First-principles data

| Compound | Symmetry | System | Method | Remark | A_iso(⁶⁹Ga) [MHz] | Axial hyperfine coupling constant b of ⁶⁹Ga (with A∥ = a + 2b) [MHz] |
|---|---|---|---|---|---|---|
| alpha-GaN | - | Fe incorporated on the Ga sublattice complexed with a native N interstitial, charge -1, spin 3/2, about Cs symmetry, nucleus: Ga with 4 N at 1.92 to 1.96 Å, 3.06 Å from the atom with the most spin, mean of 2 alike | DD-PBE0 on HSE06 geometries | the isotropic part lacks core polarization | 8.21 | 0.88 |
| β-Ga2O3 | C2/m | Hf on Ga's site next to a vacancy of Ga, charge -1, spin 1/2, on the Ga site with 4 O at a mean 1.84 Å and the Ga site with 4 O at a mean 1.84 Å, about Cs symmetry, nucleus: Ga with 4 O at 1.83 to 1.86 Å, 3.27 Å from the atom with the most spin, mean of 2 alike | r2SCAN on HSE06 geometries | this charge is never the stable one; the isotropic part lacks core polarization; in a test radical the isotropic part was over 25% off the all-electron value | -4.28 | 0.40 |
| cubic GaP | - | Te incorporated on the P sublattice complexed with a vacancy on the Ga sublattice, charge -1, spin 1/2, about Cs symmetry, nucleus: Ga with 4 P at 2.35 to 2.38 Å, 2.35 Å from the atom with the most spin, mean of 2 alike | PBEsol on HSE06 geometries | the isotropic part lacks core polarization | -28.2 | 2.70 |